At the ωB97M-V//ωB97X-D3(BJ) level, gaseous Pt (name: platinum atom) (remark: not checked against measurements; a ground state's spin is unsure) shows an adiabatic IE of 8.66 eV.
At the HSE06 on r2SCAN geometries level, InGaZnO₄ (R3m) containing 1.4×10²¹ cm⁻³ of Sb_Zn defects (11.1% of Zn sites) (crystalline, Ga and Zn in distinct layers, ordered neutral dopants, lattice constants fixed at pristine r2SCAN values, SOC neglected) (remark: not checked against measurements) shows a calculated mean energy of the Sb s level in the gap (above the valence band edge) of 1.80 eV, a calculated bottom of the Sb s level in the gap (above the valence band edge) of 1.73 eV, a calculated top of the Sb s level in the gap (above the valence band edge) of 1.88 eV, a filling of the Sb s level in the gap of 100 % and a share on Sb of the Sb s level in the gap of 32 %.
At the LAK with a full core hole on r2SCAN geometries level, an O atom (neighbours Ga at 1.87 Å (which has 4 O), Zn at 1.99 Å (4 O), In at 2.14 Å (6 O), In at 2.54 Å (6 O)) in amorphous oxide with a metal composition of In:Ga:Zn = 3:1:1 (defect-free, melt-quenched sample 3, broadened by 1 eV, energy scale aligned to the experimental peak of ZnO) (remark: not checked against measurements; a learned potential made the glass) shows an O K-edge absorption cross section at the 1st of 4 peaks of 1.08 Mb, an O K-edge absorption cross section at the 2nd of 4 peaks of 0.80 Mb, an O K-edge XANES intensity at the top of peak 3 of 4 (as a cross section) of 0.78 Mb and a cross section at the 4th of 4 maxima in the O K-edge XANES of 0.52 Mb.
According to r2SCAN+rVV10, the reaction Ti-O + H2O → Ti-OH + H-O of one molecule with one Ti-O bond in TiSi₂O₆ in non-crystalline form (one bond selected for low ETS, r = 1.75 Å, CN(attacked Ti) = 4 O, CN(leaving O) = 2 Ti, θ(Ti–O–Ti) = 99°) (remark: this method missed its lab check on reaction energies; a learned potential made the glass; other bonds change too; the search is unsure in glasses with a metal; the attacked bond doesn't fully break; counted from a lower form of the glass) has a ΔG of reaction at 25 °C, 1 bar per gas of -0.75 eV, a ΔG of reaction at 400 °C, 1 bar per gas of -0.16 eV and a ΔG of reaction at 900 °C, 1 bar per gas of 0.58 eV.
According to RPBE//rev-vdW-DF2, HCN(ads) on TiSi₂(021) (C49 structure, Si termination, a < c < b) (remark: the same calculation in rev-vdW-DF2 missed its lab check on binding energies) has an adsorption Gibbs free energy ΔG_ads(T, p) at T = 200 °C and p = 10 Pa, harmonic approximation of 0.15 eV, an adsorption Gibbs free energy ΔG_ads(T, p) at T = 300 °C and p = 10 Pa, harmonic approximation of 0.42 eV and an adsorption Gibbs free energy ΔG_ads(T, p) at T = 400 °C and p = 10 Pa, harmonic approximation of 0.68 eV.
At the DFT-PBEsol level, a single Cu adatom on the Ru_0.75Pb_0.25 top layer of Ru(0001) (remark: the added element's arrangement is assumed) shows a minimum adatom–Ru distance at the TS of the lowest-barrier hop of 2.33 Å, an adatom height at the transition state of the easiest hop, relative to the clean surface's outermost atom of 1.31 Å, an atoms-in-molecules (AIM) charge at the saddle point of the minimum-barrier hop of 0.02 e and a magnitude of the adatom's Hirshfeld magnetic moment (spin only) at the easiest hop's transition state of 0.00 μ_B.
At the r2SCAN+rVV10 level, the reaction Si-N + H2 → Si-H + H-N of one molecule with one Si-N bond in Si₃N₄ in non-crystalline form (one scissile bond of 1.79 Å selected for a low-lying transition state, with 4 N around the target Si and 3 Si around the leaving N, whose other bonds are at 108° and 123° to it) (remark: a learned potential made the glass) shows a zero-point contribution to the precursor-state energy (referenced to the gas-phase molecule and pristine glass) of 0.19 eV and a ZPE-corrected minus uncorrected reaction energy (both measured from the free gas and the empty glass) of 0.30 eV.
According to RPBE//r2SCAN+rVV10, an inhibitor layer of chlorotrimethylsilane (bound by SiMe3Cl → SiC3H9* + Cl*) on clean copper (111) surface (supercell area of 1.48 nm²) (remark: r2SCAN+rVV10 missed its lab check on layers' densities and losses; this layer may not form) has a reaction energy per added molecule from 0 to 0.7 per nm² of 0.78 eV, a reaction energy per added molecule from 0.7 to 1.3 per nm² of 0.89 eV, a reaction energy per added molecule from 1.3 to 2 per nm² of 0.95 eV and a reaction energy per added molecule from 2 to 2.7 per nm² of 3.82 eV.
According to optB88-vdW//rev-vdW-DF2, HCHO adsorbed on CsCl-type RuSi(110) with Ru/Si termination (remark: the same calculation in rev-vdW-DF2 missed its lab check on binding energies) has an adsorption Gibbs free energy ΔG_ads(T, p) at T = 200 °C and p = 10 Pa, harmonic approximation of 0.26 eV, an adsorption Gibbs free energy ΔG_ads(T, p) at T = 300 °C and p = 10 Pa, harmonic approximation of 0.52 eV and an adsorption Gibbs free energy ΔG_ads(T, p) at T = 400 °C and p = 10 Pa, harmonic approximation of 0.77 eV.
At the harmonic transition-state theory on r2SCAN+rVV10//rev-vdW-DF2 level, N loss from CH₂N* to give CH₂* and N* on N-terminated ε-TaN(10-11) (remark: the same calculation in rev-vdW-DF2 missed its lab check on barriers) shows a log10 of the forward rate coefficient in s⁻¹ at 200 °C of -4.2, a log10 of the forward rate coefficient in s⁻¹ at 300 °C of -1.1, a log10 of the forward rate coefficient in s⁻¹ at 400 °C of 1.1 and a 300 °C reverse rate constant per site at unit coverages, log10(k/s⁻¹) of -5.6.
According to HSE06 on r2SCAN geometries, an H atom (neighbours Zn at 1.75 Å (which has 3 O), In at 1.89 Å (5 O); nearest O at 2.82 and 2.84 Å) at an O vacancy holding one H (charge +1; as H on metal; the missing O was bonded to 1 In, 1 Ga and 2 Zn; nearest metals Zn at 1.9 Å, In at 2.0 Å, Ga at 2.9 Å, Zn at 3.5 Å and Zn at 3.6 Å) in amorphous oxide with a metal composition of In:Ga:Zn = 5:1:6 (remark: such values missed their lab check, which had only other elements; a learned potential made the glass; includes a lasting rearrangement of the glass) has a quadrupolar coupling C_Q(²H) of 0.058 MHz and an electric field gradient asymmetry parameter of 0.28.
At the scalar-relativistic ωB97M-V level, an isolated pair of neutral Br and Zr atoms (lowest electronic state found, classical scattering by the repulsive part of the potential, by centre-of-mass energy) (remark: not checked against measurements) shows a cross section for momentum transfer at an energy of 100 eV of 4.86 Å², a cross section for momentum transfer at an energy of 300 eV of 2.96 Å², a cross section for momentum transfer at an energy of 1000 eV of 1.54 Å² and a cross section for momentum transfer at an energy of 3000 eV of 0.815 Å².
According to ωB97M-V/SMD//B3LYP-D4 with 12 explicit outer waters plus a DLPNO-CCSD(T) correction found without them, the aqueous half-reaction [SnF2(OH)2(H2O)2] + 2 e⁻ ⇌ [SnF2(OH)2]²⁻ + 2 H2O (remark: the method's mean absolute error on like measurements is 0.09 V) has a standard electrode potential vs SHE of -0.49 V.
According to DFT-PBEsol, breithauptite (NiSb) [#194] (r2SCAN-relaxed structure) has a ρ₀λ product along a (constant mean free path approximation) of 9.40 ×10⁻¹⁶ Ω m², a product of bulk resistivity and electron mean free path for current along c, with constant mean free path of 10.2 ×10⁻¹⁶ Ω m² and a product of bulk resistivity and electron mean free path ρ0λ (constant λ, conductivity averaged over directions) of 9.65 ×10⁻¹⁶ Ω m².
According to RPBE//rev-vdW-DF2, MoO2Cl adsorbed on Mo(321) (remark: the same calculation in rev-vdW-DF2 missed its lab check) has an energy of adsorption (negative = exothermic) of -4.86 eV and a formation energy relative to Mo(s), HCl(g), H₂O(g) and H₂(g) of -3.56 eV.
At the r2SCAN on HSE06 geometries level, an oxygen divacancy in HfO₂ [#29] (charge -1, spin 1/2, on the O site with 4 Hf at a mean 2.18 Å and the O site with 4 Hf at a mean 2.18 Å, about C1 symmetry, nucleus: Hf with 5 O at 2.10 to 2.23 Å, with the most spin) (remark: this charge is never the stable one; the electron may be partly the host's own) shows an atomic spin population (Voronoi partitioning) of 0.259 electrons.
At the ωB97M-V//ωB97X-D3(BJ) level, electron-impact dissociative attachment of SiClI₃ gas forming SiClI₂ and I⁻ (remark: not checked against measurements) shows a thermochemical threshold at 0 K of -0.06 eV.
At the DFT-r2SCAN level, an O atom (bonded to 3 In and 1 Zn; 3.12 Å from the defect) at interstitial H (charge -1; as H on metal; nearest metals In at 1.8 Å, In at 2.0 Å, In at 2.9 Å, In at 3.0 Å and Ga at 3.0 Å) in amorphous oxide with a metal composition of In:Ga:Zn = 4:1:1 (remark: not checked against measurements; a learned potential made the glass; usually not the lowest form at this charge; without the cell's charged background, about 0.2 eV higher per unit of positive charge; with the core hole its sign may differ) shows an initial-state O 1s binding energy relative to the average for oxygen in the defect-free film of -0.23 eV and a defect-induced initial-state shift in the O 1s binding energy of the same atom of 0.05 eV.
At the rev-vdW-DF2 level, the band of the umbrella of CH3 bonded to N (2 modes per cell) at the reacting site after the step O-H* + SiMe3(NMe2) → O-SiMe2(NMe2)* + CH4 on amorphous SiO2 with 4.1 OH per nm² (1.5 nm² cell) (remark: such values missed their lab check in r2SCAN+rVV10; one small patch, and a learned potential made the glass; the product may have lower forms) shows an intensity-weighted mean harmonic frequency of 1409 cm-1.
According to ωB97M-V//r2SCAN+rVV10, the reaction Sc(OCH3)2* + F* + Si(CH3)3(OCH3)(g) → Sc(OCH3)3* + SiF(CH3)3(g) at a top Sc atom (originally bonded to 5 F) on ScF₃(100) surface at its five-coordinated site (cell area 1.62 nm²) (remark: not checked against measurements; a state may be metastable) has a reaction energy of the ligand uptake step of 0.23 eV.
According to PBE0-D3(BJ)/SMD//B3LYP-D4, the aqueous cleavage of the Si-O bond of SiF3-OGe(OH)3 (a cluster model of SiGe's oxide) by water (helped by H3PO4) (3 further explicit waters, etchant at 1 mol/L, an alternative to the lowest path found, associative path) (remark: this method missed its lab check) has a Δ‡G at 25 °C (greatest increase from the reactants or any preceding local minimum) of 42.6 kJ mol⁻¹.
According to HSE06-D3(BJ)//r2SCAN+rVV10, the etch reaction LaF3(s) + THF(g) → LaF3(THF)(g) of bulk LaF₃ crystal [P-3c1] (remark: only r2SCAN+rVV10 has a lab check's verdict) has an overall reaction energy per removed atom of 3.38 eV.
At the LC-ωPBE-D3(BJ)/SMD//B3LYP-D4 level, the aqueous cleavage of the Hf-O bond of Hf(OH)3-OY(OH)2(H2O) (a cluster model of doped or mixed HfO2) by HF with H3O⁺ (3 further explicit waters, etchant at 1 mol/L, its parts already together, a path on which the metal first binds the new group) (remark: this method missed its lab check; includes the metal's uptake of water; the metal may hold too few waters; forms with a further bridge, which can be much lower, were left out) shows a Gibbs energy change ΔG for forming the prereaction complex from the separated reactants at 25 °C of -192.2 kJ mol⁻¹, a Gibbs free energy of the first transition state (Hf-F bond formation) relative to the separated reactants at 25 °C of -156.1 kJ mol⁻¹, a relative Gibbs energy of intermediate 1 (bond intact, new group other than H2O on the metal center, 25 °C, separated reactants = 0) of -228.9 kJ mol⁻¹, a ΔG‡ of TS2 (2 H transfers) measured from the separated reactants at 25 °C of -185.6 kJ mol⁻¹, a Gibbs free energy change at 25 °C from the separated reactants to the second intermediate, with the bond intact and a new non-water ligand on the metal center of -193.8 kJ mol⁻¹ and a ΔG(separated reactants → Hf-O cleavage TS3) at 25 °C of -188.1 kJ mol⁻¹.
According to HSE06 on r2SCAN geometries, an O atom (bonded to 2 In and 1 Ga; 3.81 Å from the defect) at an O vacancy holding one H (charge -1; as H on metal; the missing O was bonded to 2 In, 1 Ga and 1 Zn; nearest metals Ga at 2.1 Å, In at 2.1 Å, Zn at 2.4 Å, In at 2.5 Å and In at 3.6 Å) in amorphous In-Ga-Zn oxide (In:Ga:Zn = 3:2:1) (remark: such values missed their lab check; a learned potential made the glass; metals trap two of the electrons, and in HSE06 such forms are almost never as stable as charge +1; includes a lasting rearrangement of the glass) has an electric quadrupole coupling constant C_Q of the O-17 nucleus of 5.82 MHz.